DFT results

crystal, space group, functional, result
Sn3SrSe4, Pm, r2SCAN+rVV10, elastic stiffness constant C44 14.1 GPa; elastic stiffness constant C55 12.2 GPa; elastic stiffness constant C66 42.9 GPa; elastic stiffness constant C15 4.6 GPa; elastic stiffness constant C25 -1.0 GPa; elastic stiffness constant C35 7.4 GPa
Bi5La8Sb, I-4, r2SCAN+rVV10, N(E_F) including spin-orbit coupling 0.80 per eV per atom
CoZrAs, Pnma, r2SCAN meta-GGA, resistivity–mean free path product along the worst axis 138 ×10⁻¹⁶ Ω m²
RhGaGe, Ima2, r2SCAN meta-GGA, elastic stiffness constant C44 42.7 GPa; elastic stiffness constant C55 58.8 GPa; elastic stiffness constant C66 63.5 GPa
AlSrF6, Fm-3m, r2SCAN meta-GGA, μ_F 0.16 μ_B
Cu2RbP2S6, P-1, r2SCAN+rVV10, heat of formation -0.48 eV atom⁻¹
MoNb2Ba3O9, P-3m1, r2SCAN meta-GGA, mean local plus induced spin moment per Mo atom 1.99 μ_B
C12H19BiN2O4S, Pc, r2SCAN+rVV10, "bulk modulus divided by modulus of rigidity 2.10; compressional wave velocity 2.60 km/s; transverse sound velocity 1.40 km/s; average sound velocity 1.57 km/s; Debye temperature 215 K; κ_L,min 0.64 W m-1 K-1"
TlNi4Yb, F-43m, r2SCAN meta-GGA, N(E_F) including spin-orbit coupling 1.37 per eV per atom
USc2Ra3O9, P-3m1, r2SCAN meta-GGA, V/N 15.5 Å3/atom
AgNi2La2, P4/mbm, r2SCAN meta-GGA, elastic stiffness constant C11 72.3 GPa; elastic stiffness constant C12 65.0 GPa; elastic stiffness constant C13 53.1 GPa; elastic stiffness constant C33 94.1 GPa; elastic stiffness constant C44 22.8 GPa; elastic stiffness constant C66 23.7 GPa
CsK(H6TeO6)(SO4), P21/c, r2SCAN meta-GGA, computed lowest direct energy gap with spin–orbit effects 4.35 eV
ZnKAs, P63/mmc, r2SCAN+rVV10 shifted to the HSE06 gap, long-wavelength refractive index 2.81; optical dielectric constant 7.87; real refractive index (589 nm) 3.05; Δn (long-wavelength limit) 0.856; birefringence at 589 nm 0.976; absorption threshold for vertical transitions at α = 1 μm⁻¹ 1.26 eV
knebelite (FeMnSiO4), -, HSE06 hybrid DFT, computed bandgap energy 3.03 eV
InFeF5, Immm, r2SCAN+U, mean Bader charge on iron atoms 1.62 e; mean Bader charge on indium atoms 2.25 e; mean Bader charge on fluorine atoms -0.77 e
La4PSe3, I4/mmm, r2SCAN+rVV10, absorption cross section per unit volume of a small sphere in water from 400 to 700 nm 15 μm²/μm³; absorption cross section per unit volume of a small sphere in water from 700 to 1350 nm 30 μm²/μm³